HSE06 hybrid DFT predicts that the (100) surface of SrNi2Si (Pmmn) (7.9 Å film) (remark: doubtful: it includes the strain energy of another functional's geometry) has a surface energy per unit area of 1.3 J m-2.

DFT (PBEsol) predicts that cubic ZrTiMoPd (F-43m, no. 216) has a near-Fermi-level density of states (DOS, window half-width ≈ 0.2 eV) of 0.487 states/eV per atom, an average v_F of 3.662 10⁵ m/s, a modulus of rigidity (Hill average) of 69.77 GPa, a polycrystalline Young's modulus (Hill) of 184.7 GPa, a single-crystal elastic constant C11 of 278.8 GPa and a single-crystal elastic constant C12 of 122.5 GPa.

MS1 predicts that the (100) facet of monoclinic NbPd (C2/m, no. 12) (18.1 Å film) has a near-Fermi-level density of states (DOS, window half-width ≈ 0.2 eV) of 0.807 states/eV per atom.

r2SCAN meta-GGA predicts that In_{Hg} in trigonal CdHgTe2 (P3_121, no. 152) (1 in 9) has a lattice constant a of 4.582 Å, a c of 21.19 Å, a ⟨d_NN⟩ (dopant site, 2-fold coordination) of 2.959 Å and a relative change in volume per atom of -0.944 %.